Q: What does DFT-HSE06 give for orthorhombic Rb (space group No. 70) (remark: doubtful: it includes the strain energy of another functional's geometry)?
A: The energy relative to the bcc structure is 57.33 meV/atom.

Task: estimate the GFN1-xTB (tight binding) result for cubic Nb (space group No. 227).
Answer: energy relative to the bcc structure 225.2 meV/atom